First-principles data

| Crystal | Symmetry | System | Theory | Electron affinity [eV] |
|---|---|---|---|---|
| Sr2ZnWO6 | I4/m | (101) face, outermost layer half a layer of Zn, subsurface O, from the bulk band edges | DFT (r2SCAN) | 1.76 |
| La2CuS4 | P21/c | (11-1) surface, ending in S over Cu (out of CuS), S (out of CuS), S, La, S, La and S, from the bulk band edges | DFT (r2SCAN) | 3.16 |
| Ba3LaInO6 | R-3c | (11-20) face, outermost layer 2 Ba, subsurface 2 O, from the bulk band edges | hybrid DFT (HSE06) | -0.12 |
| VO2 | I4/m | (110) surface, ending in O over V, from the bulk band edges | hybrid DFT (HSE06) | 5.08 |
| ZnSiAsP | Cc | (001) face, outermost layer half a layer of AsP, subsurface ZnSi, from the bulk band edges | hybrid DFT (HSE06) | 4.06 |
| hübnerite (MnWO4) | - | (110) face, outermost layer O, subsurface O, from the bulk band edges | hybrid DFT (HSE06) | 4.61 |
| Sr7GeN6 | Pbcn | (100) face, outermost layer Sr, subsurface Sr and N, from the bulk band edges | hybrid DFT (HSE06) | -0.07 |
| Al2GeTe | I-42d | (001) face, outermost layer half a layer of Al, subsurface GeTe, from the bulk band edges | r2SCAN+rVV10 | 3.79 |
| GdAl22O34 | P-1 | (001) surface, ending in half a plane of GdO2 over 2 Al, from the bulk band edges | DFT (r2SCAN) | 2.93 |
| Ca2Mg5Si8O22F2 | C2/m | (100) surface, ending in 2 O over 5 O, 4 Si and 4 O, from the bulk band edges | hybrid DFT (HSE06) | 3.29 |
| Hg3ZrS2Cl6 | P21/c | (100) surface, ending in SCl over 3 Hg, from the bulk band edges | hybrid DFT (HSE06) | 3.83 |
| MgTi2O2(PO4)2 | P21/c | (100) face, outermost layer half a layer of Mg, subsurface O, from the bulk band edges | DFT (r2SCAN) | 4.92 |
| C20H12FeN8Pd | P-1 | (110) face, outermost layer N (out of C2HN), subsurface H, H, C2H (out of C2HN) and C, from the bulk band edges | hybrid DFT (HSE06) | 3.19 |
| BiScS3 | P21/m | (001) face, outermost layer S, subsurface Bi, from the bulk band edges | r2SCAN+rVV10 | 4.64 |
| Ca2SeS | R-3m | (21-34) face, outermost layer Ca2SeS, subsurface Ca2SeS, from the bulk band edges | hybrid DFT (HSE06) | 2.16 |
| C8H12Cu2O8P2 | P21/c | (001) face, outermost layer H (out of H2P), subsurface H (out of HO), HO, half a layer of C, O (out of HO), HP (out of H2P) and CH, from the bulk band edges | r2SCAN+rVV10 | 5.34 |
| HgInPSe | R3m | (11-20) face, outermost layer HgInPSe, subsurface HgInPSe, from the bulk band edges | hybrid DFT (HSE06) | 4.98 |
| BaCaGeS4 | P21/m | (10-1) face, outermost layer Ca, subsurface 3 S, from the bulk band edges | hybrid DFT (HSE06) | 1.72 |
| tetragonal perovskite TiSnO3 | P4mm | (210) face, outermost layer half a layer of SnO, subsurface TiO2, from the bulk band edges | DFT (r2SCAN) | 4.14 |
| lammerite (Cu3(AsO4)2) | - | (010) face, outermost layer 2 O, subsurface Cu, from the bulk band edges | DFT (r2SCAN) | 5.63 |
| eulytine (Bi4Si3O12) | - | (110) face, outermost layer half a layer of O, subsurface half a layer of Bi, half a layer of O, Si, 2 O, Bi, O, O, Si, O, O, Bi, 2 O, Si and 2 O, from the bulk band edges | hybrid DFT (HSE06) | 1.85 |
| CuGaAl4Se8 | P-42m | (103) face, outermost layer 2 Se, subsurface 2 Al, from the bulk band edges | DFT (r2SCAN) | 4.30 |
| C9H11ClCuN6 | Pmn21 | (100) surface, ending in H over H and N, from the bulk band edges | r2SCAN+rVV10 | 3.27 |
| OsBr4 | Pbca | (010) face, outermost layer Br, subsurface Br and Os, from the bulk band edges | r2SCAN+rVV10 | 5.98 |